Simulation summary

the junction between AlAs₁₋ₓSbₓ (x = 0.3125) and AlₓGa₁₋ₓAs (x = 0.125), coherently strained to (001)-oriented In₀.₆₈₇₅Ga₀.₃₁₂₅P was studied in HSE06 + spin-orbit coupling, where its barrier height for electrons going from AlAs₀.₆₈₇₅Sb₀.₃₁₂₅ to Al₀.₁₂₅Ga₀.₈₇₅As equals -0.204 eV, its barrier height for holes going from AlAs₀.₆₈₇₅Sb₀.₃₁₂₅ to Al₀.₁₂₅Ga₀.₈₇₅As equals -0.0539 eV, its theoretical bandgap of AlAs₀.₆₈₇₅Sb₀.₃₁₂₅ equals 1.47 eV and its theoretical bandgap of Al₀.₁₂₅Ga₀.₈₇₅As equals 1.22 eV.
Within r2SCAN+rVV10, magnesium silicide (110)/copper gallium sulfide (110), fit 2 is found to have an ideal work of separation (W_sep) of 0.953 J m⁻², a minimum distance across the interface d_min of 2.28 Å and an interfacial dipole energy of -1.02 eV.
Within r2SCAN+rVV10, CaTi₂O₄(001)/V₂B₃(010) is found to have an ideal work of separation (W_sep) of 3.29 J m⁻², a minimum distance across the interface d_min of 1.90 Å and a Φ(CaTi₂O₄) − Φ(V₂B₃) of -1.28 eV.
VFeSb(100)/cobalt(II) oxide (100) was studied in r2SCAN+rVV10, where its minimum distance across the interface d_min equals 1.84 Å.
cesium lead fluoride (110)/trigonal silica(01-11) was studied in r2SCAN+rVV10, where its ideal work of separation (W_sep) equals 1.05 J m⁻², its minimum distance across the interface d_min equals 1.61 Å and its interfacial dipole energy equals -0.929 eV.
Within DFT-r2SCAN, tetragonal MgEr₂Si₂ [P4/mbm] is found to have an adhesion energy per unit area on GaN(10−10) from r2SCAN DFT of 2.04 J m⁻² and a wetting ratio on GaN(10−10) (r2SCAN) of 0.63.
Within r2SCAN+rVV10 with HSE06 band edges, a bilayer with hafnium nitride iodide on top of antimonene (remark: this method failed a lab check: barrier for holes) is found to have a barrier height for holes going from antimonene to HfNI of 0.417 eV.
Within r2SCAN+rVV10 with HSE06 band edges, Pd(111) on KCl(001) (rock salt structure) is found to have a barrier height Φ_Bn of 3.16 eV.
calcium metaborate (101)/tellurium trioxide (11-20) was studied in r2SCAN+rVV10, where its ideal work of separation (W_sep) equals 1.05 J m⁻², its minimum distance across the interface d_min equals 1.63 Å and its interfacial dipole energy equals -1.12 eV.
the amorphous silica–Zn₃Hf interface was studied in DFT-r2SCAN (remark: a learned potential made the glass), where its metal gate effective work function equals 3.88 eV, its Φ_m of the separated electrode equals 4.05 eV and its unrelaxed work of separation equals 0.498 J m⁻².
silver indium telluride (110)/cubic carbon(100) was studied in r2SCAN+rVV10, where its ideal work of separation (W_sep) equals 1.77 J m⁻², its minimum distance across the interface d_min equals 2.12 Å and its interfacial dipole energy equals -1.37 eV.
Within r2SCAN+rVV10, silver subfluoride (01-11)/holmium monotelluride (100) is found to have an ideal work of separation (W_sep) of 2.29 J m⁻², a minimum distance across the interface d_min of 2.00 Å and a Φ(Ag₂F) − Φ(HoTe) of 1.35 eV.
a bilayer with MoₓW₁₋ₓSe₂ (x = 0.5) on top of GeBi₂Te₄ was studied in HSE06 with r2SCAN's spin-orbit shift, where its theoretical bandgap of Mo₀.₅W₀.₅Se₂ equals 1.76 eV.
Within r2SCAN+rVV10, V₃Ge(110)/Ni₃Sn₄(100) is found to have an ideal work of separation (W_sep) of 4.15 J m⁻², a minimum distance across the interface d_min of 2.47 Å and a Φ(V₃Ge) − Φ(Ni₃Sn₄) of -0.527 eV.
Within r2SCAN+rVV10, potassium fluoride (100)/Ba₂ZrS₄(001) is found to have an ideal work of separation (W_sep) of 0.359 J m⁻², a minimum distance across the interface d_min of 2.65 Å and an interfacial dipole energy of -1.53 eV.
Within HSE06 with r2SCAN's spin-orbit shift, GeI2 on HfSSe is found to have a theoretical bandgap of HfSSe of 1.41 eV and a theoretical bandgap of GeI₂ of 2.66 eV.
rhodium(001) in contact with hafnium silicate (100) (zircon type) was studied in r2SCAN+rVV10 with HSE06 band edges, where its barrier height Φ_Bn equals 3.01 eV.
the hexagonal gallium nitride (10-10)/copper indium oxide (01-12) heterojunction was studied in r2SCAN+rVV10 with HSE06 band edges, where its barrier height for holes going from GaN to CuInO₂ equals -0.706 eV and its barrier height for electrons going from CuInO₂ to GaN equals 0.806 eV.
the silicon diselenide (110)/tantalum borate (110) heterojunction was studied in r2SCAN+rVV10 with HSE06 band edges, where its barrier height for holes going from SiSe₂ to TaBO₄ equals 3.21 eV and its barrier height for electrons going from TaBO₄ to SiSe₂ equals 0.575 eV.
Within r2SCAN+rVV10, P63/mmc Nb2GaC(0001) on Fm-3m PtIn2(111), fit 2 is found to have an ideal work of separation (W_sep) of 2.96 J m⁻², a minimum distance across the interface d_min of 2.74 Å and a Φ(Nb₂GaC) − Φ(PtIn₂) of 0.646 eV.
Within r2SCAN+rVV10, Pd₃B(010)/Sr₂Sn(100) (remark: this method failed a lab check: work of separation) is found to have an ideal work of separation (W_sep) of 2.29 J m⁻².
Within r2SCAN+rVV10, magnesium aluminate (110)/zinc selenide (110) is found to have an ideal work of separation (W_sep) of 0.995 J m⁻², a minimum distance across the interface d_min of 1.97 Å and an interfacial dipole energy of -0.957 eV.
Within r2SCAN+rVV10 with HSE06 band edges, Y₃Ge₅(011)/zinc aluminate (100) (remark: this method failed a lab check: a barrier's change between two metals on one substrate) is found to have a barrier height Φ_Bn of 2.36 eV and a barrier height Φ_Bp of 3.68 eV.
the lithium cobalt oxide (10-14)/lithium fluoride (100) heterojunction was studied in r2SCAN+rVV10 with HSE06 band edges, where its barrier height for holes going from LiCoO₂ to LiF equals 3.79 eV and its barrier height for electrons going from LiF to LiCoO₂ equals -3.81 eV. In the lab, the interface of LiF with LiCoO2 shows a valence band offset of 4.5 eV (in size, film, LiF thermally evaporated on LiCoO2, XPS core levels).